Computed values

Q: What does PBE+D3(BJ) give for In2SeS (P-6m2) (remark: without LO-TO splitting)?
A: The highest zone-center phonon frequency is 275 cm⁻¹.

Task: estimate the PBE result for SnGe3Si2N8 (Pm).
Answer: hole mass (harmonic mean over directions) 1.465 m_e